{"compound": "Ca3Mg2Ni13", "space_group": "R-3m", "method": "r²SCAN", "net spin moment [μB per atom]": 0.25}